[TASK on r²SCAN+rVV10 geometries] shorted FeCAP made of (001)-oriented Pca21 Hf0.5Zr0.5O2 and (0001)-oriented, boron-terminated TiB2 electrodes, single-domain ordered-alloy film of 8 cation layers, abrupt interfaces, AlB2-type TiB2 coherently strained to the film, cubic fluorite as the polarization reference (remark: the same calculation in HSE06 missed its lab check): electron Schottky barrier height with polarization pointing away from the interface = 2.47 eV, φBn at the interface where P points from the film into the electrode = 3.20 eV, p-type Schottky barrier with polarisation pointing away from the interface = 2.93 eV, hole injection barrier at the electrode to which the polarization points = 2.20 eV
[r²SCAN ΔSCF] Ga-Zn-O in the amorphous phase (Ga:Zn at. ratio 5:1), Ga atom (neighbours O at 1.83, 1.86 and 1.88 Å; H at 1.57 Å; nearest metal Zn at 2.96 Å; 1.57 Å from the defect) at an O vacancy holding two H (charge +2; as one H on metal and a hydroxyl; the missing O was bonded to 2 Ga and 2 Zn; nearest metals Ga at 1.8 Å, Zn at 2.2 Å, Ga at 2.3 Å, Zn at 2.5 Å and Ga at 3.2 Å) (remark: not checked against measurements; a learned potential made the glass; without the cell's charged background, about 0.2 eV higher per unit of positive charge): core-electron binding energy shift ΔCEBE of Ga 2p from the Ga mean in the defect-free film = 0.05 eV
[ωB97M-V//r²SCAN+rVV10] amorphous SiO2 with 4.1 Si-CH3 per nm², MoOCl4 adsorbed, 1.45 nm² cell (remark: not checked against measurements; one patch of a glass that a learned potential made; the slab may have a lower form): energy change on adsorption of the intact molecule (negative if bound) = -0.67 eV
[DFT (r2SCAN)] wurtzite GaN with Mg on 16.7% of the cation sites and Hf on 16.7% of the cation sites, (0001) film at -2% biaxial strain, one quasi-random Ga32Mg8Hf8N48 cell (remark: the same calculation in r2SCAN+rVV10 missed its lab check): ε∞,⊥ = 5.49, εzz^∞ (z ∥ c) = 5.73